Calculated properties

formula, symmetry, theory, remark, lowest optical-branch frequency at the BZ center (negative for an imaginary mode) [1/cm]
Ru2MoNb3, Cmmm, r2SCAN, -, 118.0
AuCsS2, P4/mbm, BEEF-vdW, -, 25.16
Mn7Al2, P-3m1, PBEsol, doubtful, 144.3
Fe2SrSb2, P-3m1, PBEsol, -, 63.82